Calculated properties

* monoclinic Ca2Ta2O7 (calcium pyrotantalate) in P2_1, #4: an optimally tuned hybrid (PBE-based) tuned SR EXX fraction 27.6 %, Wannier spread Ω of the orbital used for tuning 1.09 Å²